* Cr₂O(PO₄) (Pnma), temperature: 300, grain: 50: Boltzmann equation in r2SCAN+U r2SCAN+U BTE mode-averaged phonon linewidth normalized by frequency at 300 K 1.30 %, κC/(κP + κC) at T = 300 K (r2SCAN+U phonon BTE) 6.00 %
* Rb₂NaCuF₆ (Fm3̄m), temperature: 300: Boltzmann equation in r2SCAN+U r2SCAN+U BTE mode-averaged phonon linewidth normalized by frequency at 300 K 4.98 %, κC/(κP + κC) at T = 300 K (r2SCAN+U phonon BTE) 7.53 %
* K₂MnV₂O₇ (P4̄2₁m): Boltzmann equation in r2SCAN+U r2SCAN+U BTE mode-averaged phonon linewidth normalized by frequency at 300 K 9.68 %
* Li₃Mn₂Cl₈ (P2/c), temperature: 300: Boltzmann equation in r2SCAN+U+rVV10 r2SCAN+U BTE mode-averaged phonon linewidth normalized by frequency at 300 K 7.05 %, κC/(κP + κC) at T = 300 K (r2SCAN+U phonon BTE) 29.72 %